{"formula": "Ti5TaC3", "sg": "No. 12", "xc": "r2SCAN meta-GGA", "permittivity at 633 nm (ε1)": 5.7, "permittivity at 633 nm (ε2)": 15}
{"formula": "Cs2Ag2NpSe4", "sg": "C2/m", "xc": "r2SCAN+rVV10", "mean Bader basin volume (Cs) [Å³]": 36.7, "mean Bader basin volume (Ag) [Å³]": 20.3, "mean Bader basin volume (Np) [Å³]": 20.5, "mean Bader basin volume (Se) [Å³]": 32.7}
{"formula": "TmZnGa", "sg": "No. 194", "xc": "r2SCAN meta-GGA", "electrons per atom (filled shells, Ga 4p)": 3.0, "band centre from the Fermi level (filled shells, Ga 4p) [eV]": -2.38}
{"formula": "tetragonal Y2Ge2O7", "xc": "r2SCAN meta-GGA", "elastic constant (C11) [GPa]": 264, "elastic constant (C12) [GPa]": 92.6, "elastic constant (C13) [GPa]": 83.8, "elastic constant (C33) [GPa]": 279, "elastic constant (C44) [GPa]": 42.4, "elastic constant (C66) [GPa]": 55.5}